Crystal	System	Method	Remark	per-cell infrared absorption intensity for light polarized normal to the surface [km/mol]
otherwise H-covered Si(110)	band of the As-H stretch of AsH2 bonded to Si (one mode per cell) at the reacting site after the step AsH3(g) → AsH2* + H* (at two bonded surface atoms (bare Si and bare Si)), 1.3 nm² cell	rev-vdW-DF2	not checked against measurements; the product may have lower forms	0.1